A V_Se center in olivine-type Mg2SiSe4 (site 8d at 0.17 0.52 0.25, in the growth that favours it most) was studied in r2SCAN with HSE06 band edges (remark: further charges may be stable), where its formation energy (EF = Eg/2) equals 2.02 eV.
A V_Rb center in HfLiRbS3 (space group Cmcm, no. 63) (in the growth that favours it most) was studied in r2SCAN with HSE06 band edges (remark: further charges may be stable), where its formation energy (EF = Eg/2) equals 0.55 eV.
Within r2SCAN with HSE06 band edges, a N_O center in Ruddlesden-Popper TiSr2O4 (site 4c at 0 0.5 0, in the growth that favours it most) (remark: further charges may be stable) is found to have a formation energy (EF = Eg/2) of 1.75 eV.
A Cl_O center in huntite CaMg3C4O12 (site 9e at 0.86 0 0.5, in the growth that favours it most) was studied in r2SCAN with HSE06 band edges, where its formation energy (EF = Eg/2) equals 3.53 eV.
A V_Ca center in Ga2Ca3N4 (space group C2/c, no. 15) (site 4e at 0 0.1 0.25, in the growth that favours it most) was studied in r2SCAN with HSE06 band edges, where its formation energy (EF = Eg/2) equals 1.52 eV.
A V_O center in palmierite-type Ba3P2O8 (site 18h at 0.15 0.85 0.57, in the growth that favours it most) was studied in r2SCAN with HSE06 band edges (remark: further charges may be stable), where its formation energy (EF = Eg/2) equals 1.00 eV.
A Si_B center in K2ZrB2O6 (space group R-3m, no. 166) (in the growth that favours it most) was studied in r2SCAN with HSE06 band edges (remark: further charges may be stable), where its formation energy (EF = Eg/2) equals 1.70 eV.
Within r2SCAN with HSE06 band edges, an O_i center in Ba8Al10O41B12 (space group P-1, no. 2) (in the growth that favours it most) is found to have a formation energy (EF = Eg/2) of 1.85 eV.
A Zr_Nd center in TaNdNaKO5 (space group P4/nmm, no. 129) (in the growth that favours it most) was studied in r2SCAN with HSE06 band edges (remark: further charges may be stable), where its formation energy (EF = Eg/2) equals 0.11 eV.
La on Hg's site in HgTe (space group P3221) (in the growth that favours it most) was studied in r2SCAN+rVV10 with HSE06 band edges (remark: further charges may be stable), where its formation energy (EF = Eg/2) equals 1.13 eV.
Within r2SCAN with HSE06 band edges, a Mg_Cu center in CuSi2P3 (space group Cc, no. 9) (in the growth that favours it most) (remark: further charges may be stable) is found to have a formation energy (EF = Eg/2) of 0.68 eV.
A Sn_Ga center in GaAgSiSe4 (space group I-4, no. 82) (in the growth that favours it most) was studied in r2SCAN+rVV10 with HSE06 band edges, where its formation energy (EF = Eg/2) equals 0.73 eV.